r2SCAN+rVV10 run on W(110) (clean surface), reaction [CHO2]* + HfCl4 → Cl* + [CHO2]HfCl3* at a full inhibitor layer of HCOOH (bound by HCOOH → CHO2* + ½ H2; 7.4 per nm²), 1.48 nm² cell (remark: not checked against measurements; from a constrained structure, not a true saddle) finished: transition-state level, with the zero of energy at the separated reactants = 0.49 eV, ΔE‡ (from the adsorbed state) = 2.13 eV